Simulation summary

When the solute Sn on the (111) surface of Ir (Fm-3m) (unreconstructed, with the B step (close-packed, with a triangular microfacet), on the vicinal (332) surface with terraces 12.5 Å wide, one Sn per 8.1 Å of step, with Sn in place of a top-layer Ir atom at the step's foot) is calculated with GGA-PBEsol (remark: converged only to about 0.04 eV), the ΔΦ relative to the clean surface is -0.06 eV.
We ran GGA-PBEsol on adsorbed Si* on the (110) facet of cubic molybdenum (Im-3m) (unreconstructed, with the step along [1-11], on the vicinal (5 4 -1) surface with terraces 11.5 Å wide, one Si per 8.1 Å of step, with Si in the terrace's middle, bonded to 4 Mo of the terrace) (remark: converged only to about 0.04 eV) and found that its ΔΦ relative to the clean surface is 0.05 eV.